Computed values

compound; case; theory; remark; result
clean m-HfO2(-111); "surface O atom (bonded to H and 2 Hf; donating an H bond to S; 0.1 Å above the adsorbate-free surface's top heavy atom) beside reacted MeSH (split into CH3S (on Hf) and H (on O)), θ = 0.76 nm⁻²"; r2SCAN ΔSCF on r2SCAN+rVV10 geometries; "its lab check passed, but had no case like this; other products may be lower"; "core-level O 1s binding energy (from the vacuum level of the adsorbate-free surface, calibrated to one measured line) 536.83 eV; core-level O 1s binding-energy shift (relative to the substrate's own line) 1.35 eV; initial-state part of the O 1s shift (relative to the substrate's own line) 0.39 eV; final-state (screening) part of the O 1s shift (relative to the substrate's own line) 0.96 eV"
α-cristobalite SiO2(101) with 4.9 single silanols per nm²; "surface O atom (bonded to Si, and to Cu of the adsorbate; 0.2 Å below the adsorbate-free surface's top heavy atom) beside the adsorbed product of the step O-H* + Cu(acac)2 → O-Cu(acac)* + Hacac, coverage 0.61 per nm²"; PBEsol ΔSCF on r2SCAN+rVV10 geometries; "its lab check passed, but had no case like this; the product may have lower forms"; "core-level O 1s binding energy (from the vacuum level of the adsorbate-free surface, calibrated to one measured line) 536.12 eV; core-level O 1s binding-energy shift (relative to the substrate's own line) -1.82 eV"
bare β-Ga2O3(010); "surface O atom (bonded to N of the adsorbate; 2.0 Å above the adsorbate-free surface's top heavy atom) beside reacted NF3 (split into NO (with O from the slab, with no bond to the surface) and 3 × F (on Ga)), coverage 0.73 per nm²"; PBEsol ΔSCF on r2SCAN+rVV10 geometries; "its lab check passed, but had no case like this; the surface is metastable, as it has a lower form; other products may be lower; less sure, as electrons probably drifted into a level that the hole pulls down"; "core-level O 1s binding energy (from the vacuum level of the adsorbate-free surface, calibrated to one measured line) 540.90 eV; core-level O 1s binding-energy shift (relative to the substrate's own line) 4.48 eV"
OH-terminated anatase TiO2(001) (4.7 terminal OH nm⁻²); "surface O atom (bonded to 2 Ti, and to Hf of the adsorbate; 1.1 Å below the adsorbate-free surface's top heavy atom) beside intact adsorbed Hf(OMe)4, θ = 0.78 nm⁻²"; PBEsol ΔSCF on r2SCAN+rVV10 geometries; "its lab check passed, but had no case like this; the real surface's full reconstruction is left out"; "core-level O 1s binding energy (from the vacuum level of the adsorbate-free surface, calibrated to one measured line) 536.31 eV; core-level O 1s binding-energy shift (relative to the substrate's own line) 0.62 eV"